Simulation summary

- 4H-SiC (P63mc), interstitial Si, in its lowest form at each charge: DD-r2SCAN (remark: not checked against measurements) relaxation volume (charge state -2, electron reservoir at the VBM) 21.3 Å^3, Ω_rel for q = -2 with EF at the conduction-band minimum 20.4 Å^3, gradient of formation energy against tensile biaxial strain, (001) plane, charge -2, p-type limit (EF at VBM) -543 meV/%, strain sensitivity of the defect formation energy under [100] uniaxial tensile stress, signed minimum over orientations (q = -2, Fermi level at VBM) -320 meV/%, max. dE_f/dε over orientations (uniaxial stress ∥ [100], tensile ε > 0, q = -2, EF = E_VBM) -68 meV/%
- Ge, oxygen-fluorine pair (O_i–F_i), lowest formation energy configuration for each q: DD-r2SCAN relaxation volume (charge state +1, electron reservoir at the VBM) 25.5 Å^3, Ω_rel for q = +1 with EF at the conduction-band minimum 33.3 Å^3, lowest (most negative or least positive) strain derivative of the formation energy among defect orientations, (001) biaxial tension, charge state +1, Fermi level at the valence band maximum -157 meV/%, maximum dE_f/dε over defect orientations for biaxial tensile strain in the (001) plane, q = +1, EF at the VBM -145 meV/%, strain sensitivity of the defect formation energy under [110] uniaxial tensile stress, signed minimum over orientations (q = +1, Fermi level at VBM) -110 meV/%, max. dE_f/dε over orientations (uniaxial stress ∥ [110], tensile ε > 0, q = +1, EF = E_VBM) -31 meV/%
- MgO, sodium-fluorine pair (Na_Mg–F_O), lowest formation energy configuration for each q: DD-r2SCAN (remark: not checked against measurements) defect relaxation volume for q = 0 5.1 Å^3, (dE_f/dε_∥)_min over orientations, (001) biaxial strain, tension positive, q = 0 -107 meV/%, maximum dE_f/dε over defect orientations for biaxial tensile strain in the (001) plane, charge state 0 -68 meV/%, strain derivative of the defect formation energy for uniaxial stress along [110] (tensile strain positive), charge state 0, minimum over defect orientations -50 meV/%, strain sensitivity of the defect formation energy under [110] uniaxial tensile stress, signed maximum over orientations (q = 0) -32 meV/%
- C (Fd-3m, cubic), magnesium-boron pair (Mg_C–B_C), lowest formation energy configuration for each q: DD-r2SCAN relaxation volume (charge state -1, electron reservoir at the VBM) 11.2 Å^3, Ω_rel for q = -1 with EF at the conduction-band minimum 10.3 Å^3, gradient of formation energy against tensile biaxial strain, (001) plane, charge -1, p-type limit (EF at VBM) -586 meV/%, strain sensitivity of the defect formation energy under [110] uniaxial tensile stress, signed minimum over orientations (q = -1, Fermi level at VBM) -336 meV/%, max. dE_f/dε over orientations (uniaxial stress ∥ [110], tensile ε > 0, q = -1, EF = E_VBM) -244 meV/%
- zinc-blende ZnS (F-43m, cubic), hydrogen interstitial (H_i), in the lowest-energy configuration along its migration path: PBEsol (remark: not checked against measurements) relaxation volume (charge state +1, electron reservoir at the VBM) 13.4 Å^3, Ω_rel for q = +1 with EF at the conduction-band minimum 22.2 Å^3
- wurtzite GaN (P63mc), Sb on N's site, in its lowest form at each charge: DD-r2SCAN (remark: not checked against measurements) relaxation volume (charge state +1, electron reservoir at the VBM) 23.2 Å^3, Ω_rel for q = +1 with EF at the conduction-band minimum 29.3 Å^3, gradient of formation energy against tensile biaxial strain, (001) plane, charge +1, p-type limit (EF at VBM) -436 meV/%, strain sensitivity of the defect formation energy under [100] uniaxial tensile stress, signed minimum over orientations (q = +1, Fermi level at VBM) -189 meV/%, max. dE_f/dε over orientations (uniaxial stress ∥ [100], tensile ε > 0, q = +1, EF = E_VBM) -126 meV/%
- rutile GeO2 (P4_2/mnm, tetragonal), vacant oxygen site (Va_O), lowest formation energy configuration for each q: DD-r2SCAN (remark: not checked against measurements) relaxation volume (charge state +2, electron reservoir at the VBM) 3.0 Å^3, Ω_rel for q = +2 with EF at the conduction-band minimum 19.7 Å^3, gradient of formation energy against tensile biaxial strain, (001) plane, charge +2, p-type limit (EF at VBM) -41 meV/%, formation energy strain slope, uniaxial tension ∥ [100], q = +2, EF − E_VBM = 0 -11 meV/%
- CuAu-I ordered In0.5Ga0.5As, vacancy-silicon pair (Va_In–Si_Ga), ordered alloy, lowest-energy configuration for each charge state: r2SCAN (remark: not checked against measurements) defect relaxation volume for q = 0 -28.5 Å^3, rate of change of formation energy with (001) in-plane biaxial tensile strain at charge 0 215 meV/%, lower limit over orientations of the formation energy vs. tensile strain slope, [100] uniaxial stress in the tetragonal setting, charge 0 97 meV/%, max. dE_f/dε over orientations (uniaxial stress ∥ [100], tetragonal cell, tensile ε > 0, q = 0) 115 meV/%